1. the reaction cyclo[C(CH2CH3)(SiI2)CHCHCHCH]* → (EtCp)* + SiI2* on Si-terminated IrSi(011) (axes b < a < c): RPBE//rev-vdW-DF2 (remark: not checked against measurements) ΔE_rxn (species adsorbed separately) -0.45 eV
2. Al-Nb co-doped m-HfO₂ (P21/c), 6.25 cat% Al and 6.25 cat% Nb, stress-free, one quasi-random Hf28Al2Nb2O64 cell: r2SCAN+rVV10 effective coordination of Al atoms 5.4, d_mean(Al), bond length 1.946 Å, effective coordination of Hf atoms 6.6, d_mean(Hf), bond length 2.119 Å, effective coordination of Nb atoms 6.5, d_mean(Nb), bond length 2.037 Å
3. the fcc Ir(111) / 7 atomic planes of hcp Ti(0001) / fcc Ir(111) junction, listed from the bottom up, matched at 16:13:16 surface cells, strained by up to 1.8%, each crystal's close-packed rows turned from the last one's by 14° then 14°, the two leads twinned: PBEsol + Landauer transport (remark: the same calculation in r2SCAN missed its lab check on sharp joins of pure metals; an idealized interface) AR 3.62 fΩ m², average electron reflection coefficient 87.4 %, Landauer–Büttiker conductance per unit area 0.2412 ×10¹⁵ S/m²
4. Mo deposition on an Mo(110) substrate by thermal ALD with sequential exposures to Mo(C₆H₆)(CO)₃ and then H₂O, doses: 10 Pa for 2 s then 100 Pa for 10 s, with 5 s purges: a mean-field microkinetic model on rev-vdW-DF2 (worse than guessing on published processes) (remark: this model missed its lab check; the model has no sink for the precursor's carbon, so any that stays limits growth; saturation is unsure, as dense layers rebuild the surface; no growth of Mo, with solid MoC favoured; that may be false, as this functional puts deposition too far uphill; the lack of growth may be false, as a ligand can't leave in the model) net areal density of Mo atoms added per cycle at 100 °C 0.00 atoms/nm²